First-principles data

Task: estimate the RPBE result for the (11-20) face of ordered ZnS0.5Se0.5 (P3m1) (3.9 Å film) (remark: doubtful: it includes the strain energy of another functional's geometry).
Answer: surface energy 0.14 J/m2

Q: What does PBE give for the (110) surface of MnNi2 (I4/mmm) (3.7 Å film)?
A: The mean distance to the nearest neighbour is 2.401 Å, the distance between the film's outermost nuclei is 2.145 Å and the shortest distance between two atoms is 2.347 Å.

Task: estimate the PBEsol result for GeSi2O6 (C222).
Answer: volume 14.6 Å³/atom

Q: What does r2SCAN+D3(BJ) give for a sheet of CdTeMoO6 (P-421m) (1 layer)?
A: The cleavage energy is 0.56 J/m2.

Experimentally, GaSb (F-43m) has an electron affinity of 4.08 eV.
Q: What does PBEsol give for the (11-20) face of 2H-GaSb (6.5 Å film)?
A: The electron affinity is 4.50 eV.

Q: What does RPBE give for the (110) face of VPtSi (F-43m) (4.1 Å film)?
A: The largest spin moment on one atom is 1.402 μB.

Task: estimate the r2SCAN result for the (11-20) face of Al3PAs2 (P3m1) (6.0 Å film).
Answer: surface energy 0.96 J/m2

Q: What does r2SCAN give for In5AlAs6 (Pmm2)?
A: The density is 5.297 g/cm³, the mean distance to the nearest neighbour is 2.579 Å, the lattice constant a is 4.267 Å, the lattice constant b is 12.82 Å, the lattice constant c is 6.022 Å and the mean distance from As to its 4 nearest neighbours is 2.614 Å.

Task: estimate the r2SCAN+D3(BJ) result for a freestanding sheet of Pb6SnGeI16 (remark: doubtful: it includes the strain energy of another functional's geometry).
Answer: energy of formation -0.85 eV/atom

Task: estimate the PBEsol result for the (11-20) face of HfZrCN (R3m) (4.9 Å film).
Answer: surface energy 3.49 J/m2

Q: What does PBEsol give for WNi (P4/mmm)?
A: The volume is 13.0 Å³/atom.

Q: What does PBE give for the (001) face of TiTa2Si6 (C222) (6.6 Å film)?
A: The surface energy is 2.36 J/m2.

Task: estimate the MACE-MPA-0+D3(BJ) (machine-learned potential) result for Al4TeSSe2 (P3m1).
Answer: energy of formation -0.59 eV/atom

Task: estimate the PBEsol+U result for ordered ZnSe0.2Te0.8 (I-4).
Answer: hole mass (harmonic mean over directions) 0.216 m_e

Q: What does MACE-MPA-0 (machine-learned potential) give for Ta2VC3 (Immm)?
A: The shear modulus (Hill average) is 187.7 GPa and the Young's modulus (Hill average) is 473.4 GPa.

Q: What does PBEsol give for the (10-10) face of FePd (P6_3/mmc) (4.6 Å film)?
A: The surface energy is 1.76 J/m2.

Q: What does SevenNet-0 (machine-learned potential) give for Pd-site Co (site 1 of 2) in Pd3Li3Al2 (Pmm2) (1 in 12)?
A: The substitution energy is 1.35 eV.

Task: estimate the r2SCAN+D3(BJ) result for the (010) face of In2GaAs2Sb (Imm2) (12.9 Å film).
Answer: ionization energy 4.75 eV

Q: What does r2SCAN give for a freestanding sheet of BiSbTe3?
A: The electron affinity is 4.15 eV.

Q: What does optB86b-vdW give for a freestanding sheet of ordered CdI1.5Cl0.5 (R-3m) (2 layers)?
A: The calculated band gap is 2.04 eV.

In the lab, PbSe (cubic, Fm-3m) shows a band gap of 0.28 eV.
Q: What does HSE06@PBE give for PbSe (Cmcm)?
A: The calculated band gap is 1.13 eV.

Task: estimate the rev-vdW-DF2 result for Te-site I (site 2 of 4) in GeBi4Te7 (P-3m1) (1 in 21) (remark: doubtful).
Answer: lattice constant c 23.83 Å and change in volume per atom 1.161 %

Q: What does LDA (VWN) give for Sb2STe2 (R3m)?
A: The hole mass (harmonic mean over directions) is 0.228 m_e.

Q: What does PBEsol give for BaTe2S (P-421m)?
A: The shear modulus (Hill average) is 13.97 GPa, the Young's modulus (Hill average) is 36.19 GPa, the elastic constant C11 is 37.97 GPa, the elastic constant C12 is 28.78 GPa, the elastic constant C13 is 21.49 GPa and the elastic constant C33 is 45.64 GPa.